DFT results

According to r²SCAN, Cu2Pt8Cr (C2/m) has a ρλ along the worst axis of 20.6 ×10⁻¹⁶ Ω m².

At the r2SCAN+rVV10 level, SnInAg2Se4 (Pmn21) shows a ρλ along the worst axis of 960 ×10⁻¹⁶ Ω m².

According to r²SCAN, Hf7B6CN2 (Cmmm) has a ρλ along the worst axis of 65.2 ×10⁻¹⁶ Ω m².

According to r2SCAN+rVV10, BiLa6Sb2As3 (C2/m) has a ρλ along the worst axis of 241 ×10⁻¹⁶ Ω m².